DFT results

crystal; symmetry; system; method; remark; result
Ni3 Pd1 Si2 Sn2; Pm; -; DFT-PBE; -; formation energy -0.30 eV/atom
Ce1 Cu1 H1 Sn1; P-3m1; -; DFT-PBE; doubtful: the gap is so narrow that the bands may be crossed or inverted; calculated band gap 0.14 eV
Ge1 Ni1 Zr1; F-43m; constrained to the TiNiGe lattice; MACE-MPA-0 (machine-learned potential); -; bulk modulus 255 GPa
LiErSe2; R-3m; -1.2% biaxial strain in the (0001) plane; DFT-r2SCAN; -; largest spin moment on one atom 2.965 μB